First-principles data

Pt₂AgB (No. 164)
functional: HSE12s
remark: doubtful: it relaxed to a cell whose proportions differ from the given one's by over 8%
D(E) averaged from about 0.2 eV below to about 0.2 eV above EF: 0.224 states/eV per atom
average band velocity magnitude at EF: 7.766 10⁵ m/s

SrZnAg (No. 187)
functional: HSE
D(E) averaged from about 0.2 eV below to about 0.2 eV above EF: 0.482 states/eV per atom
average band velocity magnitude at EF: 7.250 10⁵ m/s